Calculated properties

Within PBEsol ΔSCF on r2SCAN+rVV10 geometries, an O atom (bonded to C; accepting an H bond from O) of intact adsorbed CO2 on hydroxylated m-HfO₂(001) at a bridging OH coverage of 7.6 nm⁻² (adsorbate coverage of 0.95 per nm²) (remark: not checked against measurements; a bond of the surface opens) is found to have a core-level O 1s binding-energy shift (relative to O bonded to C in gaseous CO2) of -5.10 eV.
Within LAK ΔSCF on r2SCAN geometries, an O atom (neighbours Ga at 1.84 Å (which has 4 O), Zn at 2.02 Å (5 O), Zn at 2.04 Å (4 O); 2.44 Å from the defect) at interstitial H (charge -1; as H on metal; nearest metals Zn at 1.7 Å, Ga at 2.0 Å, Zn at 2.0 Å, Ga at 3.1 Å and Zn at 3.2 Å) in amorphous phase of In-Ga-Zn-O with 2:1:2 cation stoichiometry (remark: not checked against measurements; a learned potential made the glass; usually not the lowest form at this charge; without the cell's charged background, about 0.2 eV higher per unit of positive charge) is found to have a core-level O 1s binding-energy shift (relative to its element's mean in the defect-free film) of -0.68 eV.
Within PBEsol ΔSCF on HSE06+D3(BJ) geometries, an O atom (bonded to 3 Hf at 1.98 to 2.20 Å; 2.4 Å from the defect's centre; 2.6 Å into the amorphous HfO2 from the interface) at an O dangling bond (backed by three Hf) (charge -1; 1.6 Å into the amorphous HfO2 from the interface) in a stack of single-layer WS₂ with an amorphous HfO₂ overlayer (remark: atoms' shifts narrowly missed their lab check; one small model of the interface) is found to have a core-level O 1s binding-energy shift (relative to the same atom without the defect) of -0.17 eV, an initial-state part of the O 1s shift (relative to the same atom without the defect) of -0.20 eV and a final-state (screening) part of the O 1s shift (relative to the same atom without the defect) of 0.03 eV.
An O atom (neighbours Ga at 1.96 Å (which has 4 O), Ga at 1.97 Å (4 O), In at 2.17 Å (4 O); 2.24 Å from the defect) at an O vacancy (charge +2; the missing O was bonded to 3 In and 1 Ga; nearest metals Ga at 2.0 Å, In at 2.3 Å, In at 2.7 Å, In at 2.8 Å and In at 3.1 Å) in non-crystalline In-Ga oxide of metal composition In:Ga = 3:1 was studied in HSE06 ΔSCF on r2SCAN geometries (remark: not checked against measurements; a learned potential made the glass; without the cell's charged background, about 0.2 eV higher per unit of positive charge), where its core-level O 1s binding-energy shift (relative to its element's mean in the defect-free film) equals 1.10 eV.
An O atom (bonded to 1 Si at 1.63 Å, 1 Zr at 2.15 Å and 1 Hf at 2.24 Å; 2.8 Å from the defect's centre; at the interface) at an O vacancy (charge -2; 0.4 Å into the orthorhombic Hf0.5Zr0.5O2 from the interface) in a stack of orthorhombic Hf₀.₅Zr₀.₅O₂(100) slab supported on non-crystalline SiO₂ was studied in HSE06 ΔSCF (remark: atoms' shifts narrowly missed their lab check; one small model of the interface; the alloy is an ordered stand-in), where its core-level O 1s binding-energy shift (relative to the mean line inside the orthorhombic Hf0.5Zr0.5O2 without the defect) equals -0.19 eV.
An O atom (of a hydroxyl; neighbours Zn at 1.94 Å (which has 4 O), Zn at 1.99 Å (5 O), Zn at 2.07 Å (5 O); H at 0.991 Å; 0.99 Å from the defect) at interstitial H (charge +1; as a hydroxyl; nearest metals Zn at 2.3 Å, Zn at 2.4 Å, Zn at 2.5 Å, Ga at 2.8 Å and Zn at 2.8 Å) in amorphous phase of In-Ga-Zn-O with 1:3:6 cation stoichiometry was studied in LAK ΔSCF on r2SCAN geometries (remark: a learned potential made the glass; without the cell's charged background, about 0.2 eV higher per unit of positive charge), where its core-level O 1s binding-energy shift (relative to its element's mean in the defect-free film) equals 1.73 eV.
An O atom (neighbours Ga at 1.84 Å (which has 4 O), Zn at 1.88 Å (4 O), Zn at 1.94 Å (3 O); 2.67 Å from the defect) at an O vacancy holding one H (charge -1; as H on metal; the missing O was bonded to 2 In and 1 Ga; nearest metals Zn at 1.6 Å, Ga at 1.7 Å, In at 2.3 Å, In at 2.5 Å and In at 3.7 Å) in amorphous phase of In-Ga-Zn-O with 1:2:1 cation stoichiometry was studied in LAK ΔSCF on r2SCAN geometries (remark: not checked against measurements; a learned potential made the glass; metals trap two of the electrons, and in HSE06 such forms are almost never as stable as charge +1; without the cell's charged background, about 0.2 eV higher per unit of positive charge), where its core-level O 1s binding-energy shift (relative to its element's mean in the defect-free film) equals -0.50 eV.
Within r2SCAN ΔSCF, an O atom (neighbours In at 2.01 Å (which has 6 O), In at 2.10 Å (5 O), In at 2.14 Å (6 O)) in amorphous In2O3 (defect-free, quenched sample 5) (remark: not checked against measurements; a learned potential made the glass) is found to have a core-level O 1s binding-energy shift (relative to its element's mean in the defect-free film) of -0.08 eV.
Within r2SCAN ΔSCF on r2SCAN+rVV10 geometries, an O atom (in C4H10AlO3; bonded to O and C; accepting an H bond from O) of the adsorbed product of the step O-AlEt2* + O3 → O-AlEt(CH2CH2-OOOH)* (earlier: AlEt3 monomer binds at O-H and loses Et as C2H6) on hydroxylated α-cristobalite SiO₂(101) (single silanols, 4.9 OH/nm²) (adsorbate coverage of 0.61 per nm²) (remark: not checked against measurements; the product may have lower forms; less sure, as electrons probably drifted into a level that the hole pulls down) is found to have a core-level O 1s binding-energy shift (relative to O bonded to O in gaseous O3) of -2.94 eV and a final-state (screening) part of the O 1s shift (relative to O bonded to O in gaseous O3) of -1.79 eV.